Simulation summary

Ru3Ga (Pm-3m)
functional: r2SCAN
bulk modulus: 262 GPa